Simulation summary

[r2SCAN + transition-state theory] H_i defect in amorphous In-W-Zn oxide, cation ratio In:W:Zn = 3:1:2, simulation cell of 155 atoms, sample ID 3 (remark: a learned potential made the glass; the activation energy is too high, to judge by measurements on In-Ga-Zn oxides): activation energy for defect diffusion (charge +1, 100–400 °C) = 1.21 eV, lg(D_0 / cm² s⁻¹), charge state +1, Arrhenius fit over 100–400 °C = -1.7
[HISS + transition-state theory with r2SCAN prefactors] interstitial H in amorphous In-Zn oxide (In:Zn = 1:2), 156-atom sample no. 7 (remark: a learned potential made the glass; the activation energy is too high, to judge by measurements; corrected for the glass's own relaxation): activation energy for defect diffusion (charge +1, 100–400 °C) = 0.99 eV, lg(D_0 / cm² s⁻¹), charge state +1, Arrhenius fit over 100–400 °C = -1.8
[HSE06 + transition-state theory with r2SCAN prefactors] H_i defect in amorphous In-Ga-Zn oxide, cation ratio In:Ga:Zn = 4:1:1, simulation cell of 174 atoms, sample ID 7 (remark: a learned potential made the glass; the activation energy is too high, to judge by measurements; corrected for the glass's own relaxation): activation energy for defect diffusion (charge +1, 100–400 °C) = 0.90 eV, lg(D_0 / cm² s⁻¹), charge state +1, Arrhenius fit over 100–400 °C = -1.9
[HSE06 + transition-state theory with r2SCAN prefactors] interstitial H in amorphous In-Ga-Mg oxide (In:Ga:Mg = 1:1:1), mean over samples (remark: a learned potential made the glass; the activation energy is too high, to judge by measurements on In-Ga-Zn oxides): activation energy for defect diffusion (charge +1, 100–400 °C) = 1.39 eV